DFT results

Sc2GaO4 (P2_1/c) | r2SCAN meta-GGA | volume 12.9 Å³/atom
Cd2MnO4 (I4/mmm) | r2SCAN meta-GGA | magnetic moment 0.00 μB/atom
Ga5Ge2 (R3m) | r2SCAN meta-GGA | volume 23.1 Å³/atom
Mn2ZnAs2 (P4_2/nmc) | UppASD on a fit to orders in HSE06 | Néel temperature that the spin dynamics takes 398 K | frequency of the highest magnons at 300 K 26.8 THz | width of the highest magnons' line at 300 K 3.0 THz
Ti2TaVN6 (P-4m2) | r2SCAN meta-GGA | largest atomic moment 1.39 μB | lead of parallel spins over the best other order -111 meV per magnetic atom
TiVPd2Si2 (P21/m) | r2SCAN meta-GGA | formation energy -0.71 eV/atom
Zn3AlCrN4 (R3m) | r2SCAN meta-GGA (remark: the magnetic order is undecided) | largest atomic moment 1.89 μB | magnetisation 0.32 T | size of the spin polarisation at Fermi level 33 % | lead of parallel spins over the best other order 0.0 meV per magnetic atom
FrMoO3F (P4_1) | HSE06 hybrid DFT | calculated band gap 3.71 eV
NiPd2Ag (P4/mmm) | r2SCAN meta-GGA | density 10.77 g/cm³ | energy above competing phases 111 meV/atom | cohesive energy 3.87 eV/atom | states at Fermi level 0.54 per eV per atom
tetragonal W5Si3(112) | r2SCAN meta-GGA | work function 4.40 eV
TiMn3RuP4 (Cmcm) | r²SCAN+rVV10 | volume 13.8 Å³/atom
ordered ScSn0.5Ge0.5 (C2/m) | r2SCAN meta-GGA | density 5.54 g/cm³ | energy above competing phases 37 meV/atom | cohesive energy 4.56 eV/atom | states at Fermi level 0.39 per eV per atom
ScRhP (P-62m) | the RPA on formation and cohesion (on r²SCAN's orbitals) | formation energy by the RPA -1.30 eV per atom | cohesive energy by the RPA 5.61 eV per atom
InMo(BO3)2 (C2/c) | r2SCAN meta-GGA | calculated least direct gap 2.11 eV
Mg5SiP2 (C2/c) | r²SCAN+rVV10 | formation energy -0.55 eV/atom
Na2MgMoO4 (Pmn21) | r2SCAN meta-GGA | magnetic moment 0.00 μB/atom
La3Zn3Si2 (Cmcm) | r2SCAN meta-GGA | magnetic moment 0.00 μB/atom
zinc-blende BeTe | diffusion Monte Carlo on cohesion (with LDA's fixed nodes, against r²SCAN+rVV10) | correction by diffusion Monte Carlo to the cohesive energy -0.27 eV per atom
Fe4Si5O5(PO4)(P2O7)5 (P1) | r²SCAN+U | density 2.95 g/cm³ | energy above competing phases 28 meV/atom
Ti12Mn12C5 (F-43m) | r2SCAN meta-GGA | calculated band gap 0.00 eV
ZrNb3Mn4Si4 (P-62m) | DFT-LDA | calculated band gap 0.00 eV
hexagonal Co2Ge (P63/mmc) | r2SCAN meta-GGA | formation energy 0.07 eV/atom
LiMgHfNbO6 (R3) | r2SCAN meta-GGA | formation energy -3.10 eV/atom
In5Al7O18 (P-31m) | HSE06 hybrid DFT | calculated band gap 4.29 eV